With optB88-vdW, we obtain for Sc2PdSb3 [P-4m2] ((001) biaxial strain, ε = +0.75%) a density of electronic states g(E) within roughly 0.2 eV on either side of the Fermi level of 0.655 states/eV per atom.